First-principles data

formula  space group  theory  remark  hole mass (harmonic mean over directions) [m_e]
GeSi$_{2}$O$_{6}$  #21  PBE+D3(BJ)  doubtful  3.073